Simulation summary

Compound; Symmetry; System; Theory; Remark; Static dielectric constant κ; experiment
NaCaP; F-43m; -; r2SCAN; -; 9; -
monoclinic Ga2AlPAs2; Cm; -; r2SCAN; -; 12; -
Li2Ag2SeS; Pm; -; r2SCAN; doubtful; 12; -
tetragonal Ba3Sc2Cu2O5Se2; I4/mmm; -; r2SCAN; -; 21; -
Sr2AlO3H; I4mm; -; PBEsol; -; 12; -
stannite Zn2CuInS4; I-42m; -; PBEsol; doubtful; 11; -
monoclinic BeAg2IBr3; Cm; -; PBEsol; -; 6; -
Hf2GeN4; I-42d; -2.4% uniaxial strain along [001]; PBEsol; -; 31; -
SrMg2O3; Immm; -; r2SCAN+D4; -; 14; -
BeZnPbTe3; Cc; -; PBEsol; -; 15; -
Sr2La2O2S3; C2/m; -; PBEsol; -; 13; -
rhombohedral Ba2CuO2F; R-3m; -; r2SCAN; -; 11; -
rhombohedral Ba4N2HCl; R-3m; -; PBEsol; doubtful; 93; -
rhombohedral ZnSe; R3m; -; PBEsol; doubtful; 10; ZnSe (F-43m): static permittivity = 8.66
rhombohedral BaLa2SnO6; R3; +3% uniaxial strain along [0001], other dimensions held; r2SCAN; -; 20; -
tetragonal Na3VO4; I-42m; -; r2SCAN; -; 5; -